Formula	Symmetry	Method	Result
ZnAs₂Cl₂	R3̄m, rhombohedral	HSE06	electron complexity factor (HSE06) 15.5; HSE06 electron effective mass along the lightest direction 0.24 m₀; me* (HSE06, heaviest direction) 2.44 m₀; smallest HSE06-calculated vertical energy difference between the electron band and the next band near the CB edge 0.90 eV; assured electron Fermi-surface complexity factor Nv*K* at the HSE06 level 15.5; assured HSE06 electron DOS effective mass 2.17 m₀
trithorium tetraphosphide	I4̄3d, cubic	HSE06	electron complexity factor (HSE06) 2; HSE06 electron effective mass along the lightest direction 0.31 m₀; me* (HSE06, heaviest direction) 0.31 m₀; smallest HSE06-calculated vertical energy difference between the electron band and the next band near the CB edge 0.00 eV; assured electron Fermi-surface complexity factor Nv*K* at the HSE06 level 2; assured HSE06 electron DOS effective mass 0.48 m₀
GeSi	Pnma, orthorhombic	HSE06	electron complexity factor (HSE06) 2.7; HSE06 electron effective mass along the lightest direction 0.13 m₀; me* (HSE06, heaviest direction) 0.50 m₀; smallest HSE06-calculated vertical energy difference between the electron band and the next band near the CB edge 0.00 eV; assured electron Fermi-surface complexity factor Nv*K* at the HSE06 level 1.9; assured HSE06 electron DOS effective mass 0.37 m₀
Al₂GeSiTe₂	R3m, rhombohedral	HSE06	electron complexity factor (HSE06) 4.8; HSE06 electron effective mass along the lightest direction 0.54 m₀; me* (HSE06, heaviest direction) 0.69 m₀; smallest HSE06-calculated vertical energy difference between the electron band and the next band near the CB edge 0.23 eV; assured electron Fermi-surface complexity factor Nv*K* at the HSE06 level 4.8; assured HSE06 electron DOS effective mass 1.65 m₀
AgZn₂AlSe₄	I4̄2m, tetragonal	HSE06	electron complexity factor (HSE06) 1; HSE06 electron effective mass along the lightest direction 0.15 m₀; me* (HSE06, heaviest direction) 0.16 m₀; smallest HSE06-calculated vertical energy difference between the electron band and the next band near the CB edge 1.29 eV; assured electron Fermi-surface complexity factor Nv*K* at the HSE06 level 1; assured HSE06 electron DOS effective mass 0.15 m₀
InSiPS	Pmn2₁, orthorhombic	HSE06	electron complexity factor (HSE06) 2.2; HSE06 electron effective mass along the lightest direction 0.27 m₀; me* (HSE06, heaviest direction) 1.28 m₀; smallest HSE06-calculated vertical energy difference between the electron band and the next band near the CB edge 0.22 eV; assured electron Fermi-surface complexity factor Nv*K* at the HSE06 level 2.2; assured HSE06 electron DOS effective mass 0.71 m₀
LiBeP	P4/nmm, tetragonal	HSE06	electron complexity factor (HSE06) 1.5; HSE06 electron effective mass along the lightest direction 0.23 m₀; me* (HSE06, heaviest direction) 1.45 m₀; smallest HSE06-calculated vertical energy difference between the electron band and the next band near the CB edge 1.39 eV; assured electron Fermi-surface complexity factor Nv*K* at the HSE06 level 1.5; assured HSE06 electron DOS effective mass 0.42 m₀
Ca₃HfSn₂N₆	P3̄m1, trigonal	HSE06	electron complexity factor (HSE06) 5.4; HSE06 electron effective mass along the lightest direction 0.43 m₀; me* (HSE06, heaviest direction) 8.11 m₀; smallest HSE06-calculated vertical energy difference between the electron band and the next band near the CB edge 1.77 eV; assured electron Fermi-surface complexity factor Nv*K* at the HSE06 level 5.4; assured HSE06 electron DOS effective mass 1.94 m₀
indium mononitride	-	HSE06	electron complexity factor (HSE06) 0.9; HSE06 electron effective mass along the lightest direction 0.07 m₀; me* (HSE06, heaviest direction) 0.08 m₀; assured electron Fermi-surface complexity factor Nv*K* at the HSE06 level 0.9; assured HSE06 electron DOS effective mass 0.07 m₀; HSE06 minimum same-k energy spacing from the lowest conduction band to the next near the conduction band minimum (up to 5 eV) 3.16 eV